First-principles data

Compound & Space group & Case & Functional & Result \\
\hline
orthorhombic LiSc2O3 & Immm & spin-orbit: if heavy & phonons alone in r²SCAN, at 300 K & resistivity due to electron-phonon scattering at 300 K 26.09 μΩ cm; electronic mean free path ℓ at T = 300 K from r²SCAN, with any spin–orbit coupling correction included 5.8 nm \\
trigonal Sc3BiSb2 & P-3m1 & spin-orbit: if heavy & the Boltzmann equation for a metal (on r²SCAN's electron-phonon coupling, with PBEsol's spin-orbit correction) & resistivity due to electron-phonon scattering at 300 K 21.96 μΩ cm; minimum over directions of the phonon-limited resistivity ρ at 300 K (r2SCAN, with SOC correction if any) 21.62 μΩ cm; ρ_max/ρ_min over directions (r2SCAN, SOC-corrected where applicable) 1.05; electronic mean free path ℓ at T = 300 K from r²SCAN, with any spin–orbit coupling correction included 22.8 nm; Drude relaxation time at 300 K (r2SCAN, with any spin-orbit correction) 36.1 fs; 300 K resistivity of 8-nm-wide square nanowires from r2SCAN, corrected for spin-orbit interaction where applicable 81.0 μΩ cm \\
ScIr2In & Fm-3m & spin-orbit: if heavy & the Boltzmann equation for a metal (on r²SCAN's electron-phonon coupling, with PBEsol's spin-orbit correction) & resistivity due to electron-phonon scattering at 300 K 10.11 μΩ cm; minimum over directions of the phonon-limited resistivity ρ at 300 K (r2SCAN, with SOC correction if any) 10.11 μΩ cm; ρ_max/ρ_min over directions (r2SCAN, SOC-corrected where applicable) 1.00; electronic mean free path ℓ at T = 300 K from r²SCAN, with any spin–orbit coupling correction included 58.5 nm; Drude relaxation time at 300 K (r2SCAN, with any spin-orbit correction) 79.3 fs; 300 K resistivity of 8-nm-wide square nanowires from r2SCAN, corrected for spin-orbit interaction where applicable 76.5 μΩ cm \\
hexagonal In2PS & P-6m2 & spin-orbit: if heavy & phonons alone in r²SCAN, at 300 K & resistivity due to electron-phonon scattering at 300 K 32.57 μΩ cm; electronic mean free path ℓ at T = 300 K from r²SCAN, with any spin–orbit coupling correction included 7.6 nm \\